Calculated properties

Formula  Space group  System  Functional  Remark  Highest-frequency Γ mode without LO–TO splitting [cm^-1]
AgInC4N4  P-43m  at 6 GPa  PBEsol  without LO-TO splitting  2340
TiRu2PtAl2  Cmmm  -  PET-OMat-S (machine-learned potential)  without LO-TO splitting  336